Simulation summary

A fluorine-site vacancy in lithium hexafluoroaluminate (space group Pna2₁, No. 33) (Wyckoff position 4a at (0.03, 0.1, 0.64), chemical potentials most favourable to the defect) was studied in r²SCAN with HSE06 band edges, where its formation energy with Fermi level at valence band top (charge +1) equals -5.52 eV, its formation energy with Fermi level at valence band top (charge 0) equals 2.00 eV and its formation energy with Fermi level at valence band top (charge -1) equals 10.43 eV. An aluminum atom occupying a titanium lattice site in Ti₂O(PO₄)₂ (space group P-1, No. 2) (Wyckoff position 2i (0.14, 0.38, 0.31)) was studied in HSE06 (remark: further charges may be stable), where its transition level above valence band (+1/0) equals 0.40 eV, its transition level below conduction band (+1/0) equals 4.40 eV, its transition level above valence band (0/-1) equals 1.09 eV and its transition level below conduction band (0/-1) equals 3.71 eV. A (010) slab of ZnBe₂S₃ (space group Fdd2, No. 43) (ZnBeS₂-terminated, with S beneath, from the bulk band edges) was studied in HSE06, where its electron affinity equals 2.7 eV. Within r2SCAN, a (100) slab of SrIrPdGaSn (space group P4/nmm, No. 129) (SrIrPdGaSn-terminated, with SrIrPdGaSn beneath) is found to have a work function of 3.6 eV.